Simulation summary

At the r²SCAN level, Al-site Ge (GeAl) (11-fold site) in epsilon-Fe₅Al₈ (1 in 16) shows a density of states within about 0.4 eV of the Fermi level of 0.374 states/eV per atom, a spin polarisation near the Fermi level of -20.54 %, a net spin moment of the cell of 17.28 μB and a largest spin moment on one atom of 2.378 μB. At the EV93 level, O-site F (FO) (6-fold site) in antiferrodistortive strontium titanium oxide (16.7% F) shows a calculated gap between filled and empty levels of 0.000 eV. According to SevenNet-0 (machine-learned potential), a neutral Mg-on-Na antisite in NaMgSO4F [C2/c] (32-atom cell, from the pure elements) has a formation energy of -0.17 eV. According to GGA-PBEsol, a neutral W vacancy (Vac_{W}) in V₃W [No. 225] (32-atom cell) has a density of states within about 0.4 eV of the Fermi level of 1.339 states/eV per atom. At the GGA-PBEsol level, a neutral O vacancy (site 1 of 2) in Mg2CoWO6 [R3] (40-atom cell, from the pure elements) shows a formation energy of 4.99 eV. At the AM05 level, a (100)-oriented surface of V₃W₂Mo₃ [No. 71] (7.7 Å film) shows a density of states within about 0.2 eV of the Fermi level of 0.918 states/eV per atom. At the TM level, Se substituting for P (next to 1 Al and 3 Ga) in Ga4AlP2Sb3 [Cm] (1 in 6) (remark: doubtful) shows a net spin moment of the cell of 0.371 μB and a largest spin moment on one atom of 0.036 μB. According to r²SCAN, Hf2Ni2Si3 [P21/m] has a density of states within about 0.4 eV of the Fermi level of 0.386 states/eV per atom. At the HSE level, a (100)-oriented surface of Ag₂GeTe₃ [No. 44] (8.9 Å film) shows an electron affinity of 4.34 eV. At the LAK level, YLuH₂O₂S₂ [No. 6] shows a hole mass (harmonic mean over directions) of 1.057 m_e. According to r²SCAN, Fe-site Pt (PtFe) in Fe₃Sn [No. 194] (1 in 18) has a density of states within about 0.4 eV of the Fermi level of 0.511 states/eV per atom, a spin polarisation near the Fermi level of -29.49 %, a net spin moment of the cell of 44.21 μB and a largest spin moment on one atom of 2.726 μB. At the BEEF-vdW level, Ba2VO4 [P21/c] (remark: doubtful: it includes the strain energy of another functional's geometry) shows a formation energy of -2.83 eV per atom. At the r2SCAN+SOC level, CsRbTlBi [No. 44] (remark: doubtful: it includes the strain energy of another functional's geometry) shows a formation energy of -0.44 eV per atom. According to vdW-DF2, a neutral Br vacancy in Bi3O4Br [P4/mmm] (32-atom cell) has a calculated widest gap near the Fermi level of 0.835 eV and a calculated gap between filled and empty levels of 0.000 eV. At the r²SCAN level, LaAl [No. 63] shows a density of states within about 0.4 eV of the Fermi level of 0.600 states/eV per atom. At the r²SCAN level, the (110) surface of TaNbGe4 [C2/m] (9.4 Å film) shows a density of states within about 0.2 eV of the Fermi level of 0.508 states/eV per atom. At the r²SCAN level, a (010)-oriented surface of NiAuZn₃ [No. 11] (3.7 Å film) shows a mean distance to the nearest neighbour of 2.484 Å, a distance between the film's outermost nuclei of 2.570 Å and a shortest distance between two atoms of 2.436 Å. According to r²SCAN, Bi substituting for Po in La2PoH4 [R-3m] (1 in 4) has a substitution energy of 1.81 eV. At the rev-vdW-DF2 level, TaRu3Ge2 [P4/mmm] shows a density of states within about 0.2 eV of the Fermi level of 0.576 states/eV per atom. At the BLYP level, Cu-site Ir (IrCu) in copper(I) tetracyanoborate (CuBC₄N₄) [No. 215] (1 in 4) (remark: doubtful: it includes the strain energy of another functional's geometry) shows a substitution energy of 1.54 eV. At the HSE level, a (110)-oriented surface of Sc₂TiZn₃ [No. 123] (9.1 Å film) shows a calculated band gap of 0.00 eV. According to r2SCAN+D3(BJ), an isolated sheet of ordered GaSe₀.₇₅S₀.₂₅ [No. 12] (2 layers) has a cleavage energy of 0.27 J/m². According to GGA-PBEsol, a neutral Ta vacancy in ZrTaSi [P4/nmm] (24-atom cell) has a density of states within about 0.4 eV of the Fermi level of 0.579 states/eV per atom. At the vdW-DF-cx level, a neutral Ba vacancy in BaLaPd2As2 [P-3m1] (24-atom cell, from the pure elements) (remark: doubtful: it includes the strain energy of another functional's geometry) shows a formation energy of 4.92 eV.